Computed values

r²SCAN predicts that HfMn2Al10 [Cmcm] has a PDOS(E_F) of hafnium 5d orbitals per eV per atom of Hf of 0.94, a PDOS(E_F) of manganese 3d orbitals per eV per atom of Mn of 1.11 and a PDOS(E_F) of aluminum 3p orbitals per eV per atom of Al of 0.21.
r²SCAN predicts that YPdAsO [P4/nmm] has a PDOS(E_F) of yttrium 4d orbitals per eV per atom of Y of 0.16, a PDOS(E_F) of palladium 4d orbitals per eV per atom of Pd of 0.45, a PDOS(E_F) of arsenic 4s orbitals per eV per atom of As of 0.015, a PDOS(E_F) of arsenic 4p orbitals per eV per atom of As of 0.71 and a PDOS(E_F) of oxygen 2p orbitals per eV per atom of O of 0.058.
r²SCAN predicts that Sc5Ti5Sn6 [Amm2] has a PDOS(E_F) of scandium 3d orbitals per eV per atom of Sc of 0.50, a PDOS(E_F) of titanium 3d orbitals per eV per atom of Ti of 0.90, a PDOS(E_F) of tin 5s orbitals per eV per atom of Sn of 0.005 and a PDOS(E_F) of tin 5p orbitals per eV per atom of Sn of 0.059.
r²SCAN gives FeRh5Pt2 [I4/mmm] a PDOS(E_F) of iron 3d orbitals per eV per atom of Fe of 0.37, a PDOS(E_F) of rhodium 4d orbitals per eV per atom of Rh of 1.13 and a PDOS(E_F) of platinum 5d orbitals per eV per atom of Pt of 0.99.
r²SCAN gives L11 PdPt a PDOS(E_F) of palladium 4d orbitals per eV per atom of Pd of 1.76 and a PDOS(E_F) of platinum 5d orbitals per eV per atom of Pt of 1.72.
r²SCAN predicts that Y2Pd14B5 [I4_1/amd] has a PDOS(E_F) of yttrium 4d orbitals per eV per atom of Y of 0.30, a PDOS(E_F) of palladium 4d orbitals per eV per atom of Pd of 0.22 and a PDOS(E_F) of boron 2p orbitals per eV per atom of B of 0.33.
r²SCAN predicts that CaCoIrAs2 [I-4m2] has a PDOS(E_F) of calcium 3d orbitals per eV per atom of Ca of 0.27, a PDOS(E_F) of cobalt 3d orbitals per eV per atom of Co of 0.50, a PDOS(E_F) of iridium 5d orbitals per eV per atom of Ir of 0.34, a PDOS(E_F) of arsenic 4s orbitals per eV per atom of As of 0.025 and a PDOS(E_F) of arsenic 4p orbitals per eV per atom of As of 0.21.
r²SCAN predicts that Pt3Bi2S2 [C2/m] has a PDOS(E_F) of platinum 5d orbitals per eV per atom of Pt of 0.14, a PDOS(E_F) of bismuth 6s orbitals per eV per atom of Bi of 0.018, a PDOS(E_F) of bismuth 6p orbitals per eV per atom of Bi of 0.43 and a PDOS(E_F) of sulfur 3p orbitals per eV per atom of S of 0.097.
r²SCAN predicts that Mg17IrAl11 [Cm] has a PDOS(E_F) of iridium 5d orbitals per eV per atom of Ir of 0.40 and a PDOS(E_F) of aluminum 3p orbitals per eV per atom of Al of 0.30.
r²SCAN predicts that PdBi [Cmc21] has a PDOS(E_F) of palladium 4d orbitals per eV per atom of Pd of 0.24, a PDOS(E_F) of bismuth 6s orbitals per eV per atom of Bi of 0.052 and a PDOS(E_F) of bismuth 6p orbitals per eV per atom of Bi of 0.46.
r²SCAN predicts that Sc8Si3Te4Se [R-3m] has a PDOS(E_F) of scandium 3d orbitals per eV per atom of Sc of 0.55, a PDOS(E_F) of silicon 3p orbitals per eV per atom of Si of 0.068, a PDOS(E_F) of tellurium 5s orbitals per eV per atom of Te of 0.001, a PDOS(E_F) of tellurium 5p orbitals per eV per atom of Te of 0.059 and a PDOS(E_F) of selenium 4p orbitals per eV per atom of Se of 0.031.
r²SCAN gives Ti2MnCu [Fm-3m] a PDOS(E_F) of titanium 3d orbitals per eV per atom of Ti of 0.98, a PDOS(E_F) of manganese 3d orbitals per eV per atom of Mn of 0.59 and a PDOS(E_F) of copper 3d orbitals per eV per atom of Cu of 0.26.
r²SCAN+rVV10 gives La4BiNS2 [Cmcm] a PDOS(E_F) of lanthanum 5d orbitals per eV per atom of La of 0.68, a PDOS(E_F) of lanthanum 4f orbitals per eV per atom of La of 0.10, a PDOS(E_F) of bismuth 6s orbitals per eV per atom of Bi of 0.007, a PDOS(E_F) of bismuth 6p orbitals per eV per atom of Bi of 0.049, a PDOS(E_F) of nitrogen 2p orbitals per eV per atom of N of 0.16 and a PDOS(E_F) of sulfur 3p orbitals per eV per atom of S of 0.038.
r²SCAN predicts that Gd2Fe2I [P6_3/mmc] has a PDOS(E_F) of gadolinium 5d orbitals per eV per atom of Gd of 0.55, a PDOS(E_F) of gadolinium 4f orbitals per eV per atom of Gd of 0.013, a PDOS(E_F) of iron 3d orbitals per eV per atom of Fe of 0.84 and a PDOS(E_F) of iodine 5p orbitals per eV per atom of I of 0.048.
r²SCAN gives YCo9Ge4 [I4/mcm] a PDOS(E_F) of yttrium 4d orbitals per eV per atom of Y of 0.47, a PDOS(E_F) of cobalt 3d orbitals per eV per atom of Co of 0.67, a PDOS(E_F) of germanium 4s orbitals per eV per atom of Ge of 0.037 and a PDOS(E_F) of germanium 4p orbitals per eV per atom of Ge of 0.26.
r²SCAN gives La2RhPdAs2O2 [P-4m2] a PDOS(E_F) of oxygen 2p orbitals per eV per atom of O of 0.033.